{"compound": "ScMg6AlB4", "space_group": "P-6m2", "method": "r2SCAN", "solar absorptivity of a planar surface [%]": 20, "plasmonic quality factor −ε_1/ε_2 at 532 nm": 1.31, "reflectivity at 532 nm [%]": 78, "visible light transmittance of a film 10 nm thick [%]": 23}
{"compound": "Y2Au2Tl", "space_group": "P4/mbm", "method": "r2SCAN", "solar absorptivity of a planar surface [%]": 37, "plasmonic quality factor −ε_1/ε_2 at 300 nm": 0.52, "reflectivity at 300 nm [%]": 49, "visible light transmittance of a film 10 nm thick [%]": 28, "variation of reflectance R with polarisation at 300 nm [points]": 8}
{"compound": "Mg2AuAl3", "space_group": "R-3m", "method": "r2SCAN", "solar absorptivity of a planar surface [%]": 19, "plasmonic quality factor −ε_1/ε_2 at 300 nm": 1.85, "reflectivity at 300 nm [%]": 76, "visible light transmittance of a film 10 nm thick [%]": 20, "variation of reflectance R with polarisation at 300 nm [points]": 5, "median-to-maximum ratio of the plasma frequencies along the three principal axes": 1}
{"compound": "ThCr2Si2-type SrPd2Sb2", "space_group": "I4/mmm", "method": "r2SCAN", "solar absorptivity of a planar surface [%]": 48, "plasmonic quality factor −ε_1/ε_2 at 633 nm": 0.03, "reflectivity at 633 nm [%]": 46, "visible light transmittance of a film 10 nm thick [%]": 41}
{"compound": "YPdZn", "space_group": "Pnma", "method": "r2SCAN", "solar absorptivity of a planar surface [%]": 38, "plasmonic quality factor −ε_1/ε_2 at 633 nm": 0.49, "reflectivity at 633 nm [%]": 60, "visible light transmittance of a film 10 nm thick [%]": 33, "variation of reflectance R with polarisation at 633 nm [points]": 8}
{"compound": "Pd3Pb2S2", "space_group": "R-3m", "method": "r²SCAN+rVV10", "solar absorptivity of a planar surface [%]": 49, "plasmonic quality factor −ε_1/ε_2 at 1064 nm": 0.00, "reflectivity at 1064 nm [%]": 53, "visible light transmittance of a film 10 nm thick [%]": 28, "variation of reflectance R with polarisation at 1064 nm [points]": 9, "median-to-maximum ratio of the plasma frequencies along the three principal axes": 0.82}
{"compound": "YRh3C", "space_group": "Pm-3m", "method": "r2SCAN", "solar absorptivity of a planar surface [%]": 47, "plasmonic quality factor −ε_1/ε_2 at 633 nm": 0.00, "reflectivity at 633 nm [%]": 51, "visible light transmittance of a film 10 nm thick [%]": 15, "variation of reflectance R with polarisation at 633 nm [points]": 0, "median-to-maximum ratio of the plasma frequencies along the three principal axes": 1}
{"compound": "NbSiSb", "space_group": "P4/nmm", "method": "r2SCAN", "solar absorptivity of a planar surface [%]": 52, "plasmonic quality factor −ε_1/ε_2 at 633 nm": 0.00, "reflectivity at 633 nm [%]": 47, "visible light transmittance of a film 10 nm thick [%]": 20}
{"compound": "BaIrSi", "space_group": "P213", "method": "r2SCAN", "solar absorptivity of a planar surface [%]": 54, "plasmonic quality factor −ε_1/ε_2 at 633 nm": 0.00, "reflectivity at 633 nm [%]": 45, "visible light transmittance of a film 10 nm thick [%]": 25, "variation of reflectance R with polarisation at 633 nm [points]": 0, "median-to-maximum ratio of the plasma frequencies along the three principal axes": 1}
{"compound": "Nb8C7", "space_group": "P4332", "method": "r2SCAN", "solar absorptivity of a planar surface [%]": 37, "plasmonic quality factor −ε_1/ε_2 at 633 nm": 0.29, "reflectivity at 633 nm [%]": 61, "visible light transmittance of a film 10 nm thick [%]": 24, "variation of reflectance R with polarisation at 633 nm [points]": 0, "median-to-maximum ratio of the plasma frequencies along the three principal axes": 1}
{"compound": "ZrBi", "space_group": "Cmcm", "method": "r²SCAN+rVV10", "solar absorptivity of a planar surface [%]": 48, "plasmonic quality factor −ε_1/ε_2 at 633 nm": 0.00, "reflectivity at 633 nm [%]": 50, "visible light transmittance of a film 10 nm thick [%]": 23, "variation of reflectance R with polarisation at 633 nm [points]": 9}
{"compound": "stumpflite (PtSb)", "method": "r2SCAN", "solar absorptivity of a planar surface [%]": 29, "plasmonic quality factor −ε_1/ε_2 at 633 nm": 0.79, "reflectivity at 633 nm [%]": 70, "visible light transmittance of a film 10 nm thick [%]": 25, "variation of reflectance R with polarisation at 633 nm [points]": 10, "median-to-maximum ratio of the plasma frequencies along the three principal axes": 1}
{"compound": "Na2CaHg", "space_group": "Pmmn", "method": "r²SCAN+rVV10", "solar absorptivity of a planar surface [%]": 25, "plasmonic quality factor −ε_1/ε_2 at 555 nm": 1.74, "reflectivity at 555 nm [%]": 75, "visible light transmittance of a film 10 nm thick [%]": 48, "variation of reflectance R with polarisation at 555 nm [points]": 9, "median-to-maximum ratio of the plasma frequencies along the three principal axes": 0.89}
{"compound": "CsFe2P2", "space_group": "I4/mmm", "method": "r²SCAN+rVV10", "solar absorptivity of a planar surface [%]": 66, "plasmonic quality factor −ε_1/ε_2 at 633 nm": 0.00, "reflectivity at 633 nm [%]": 33}
{"compound": "Ti3Te", "space_group": "Pm-3n", "method": "r²SCAN+rVV10", "solar absorptivity of a planar surface [%]": 41, "plasmonic quality factor −ε_1/ε_2 at 532 nm": 0.15, "reflectivity at 532 nm [%]": 56, "visible light transmittance of a film 10 nm thick [%]": 20}
{"compound": "Nb5Te4", "space_group": "I4/m", "method": "r2SCAN", "solar absorptivity of a planar surface [%]": 47, "plasmonic quality factor −ε_1/ε_2 at 633 nm": 0.00, "reflectivity at 633 nm [%]": 49, "visible light transmittance of a film 10 nm thick [%]": 27, "variation of reflectance R with polarisation at 633 nm [points]": 7, "median-to-maximum ratio of the plasma frequencies along the three principal axes": 0.79}